monoclinic hafnia in P2_1/c, Hf-site C (C_{Hf}), charge -4, C relaxed off the site, like an interstitial beside a vacancy by r2SCAN → distance from C to Hf (the 2nd nearest Hf among the neighbors of C and of its starting site) 2.20 Å, stretching force constant between C and Hf (the 2nd nearest Hf among the neighbors of C and of its starting site) 10.3 eV/Å², distance from C to O (the 3rd nearest O among the neighbors of C and of its starting site) 2.91 Å, stretching force constant between C and O (the 3rd nearest O among the neighbors of C and of its starting site) 1.8 eV/Å², distance from C to O (the 4th nearest O among the neighbors of C and of its starting site) 3.22 Å, stretching force constant between C and O (the 4th nearest O among the neighbors of C and of its starting site) -0.6 eV/Å²